DFT results

r2SCAN+rVV10 gives a surface O atom (bonded to 3 Mo, and to Hf of the adsorbate; 0.1 Å above the adsorbate-free surface's top heavy atom; one of 2 alike) beside intact adsorbed Hf(NMe2)4 on (110) surface of molybdenum with a 2×1 superstructure of oxygen in threefold hollows at half-monolayer coverage (surface coverage 0.89 nm⁻²) (remark: partly dissociated, with a bond stretched by over 18%; at best metastable, as a reacted form is lower) a minimum O–Mo bond length of 2.05 Å, a largest bonded O–Mo distance of 2.22 Å and a substrate–adsorbate bond distance d(O–Hf) of 2.18 Å.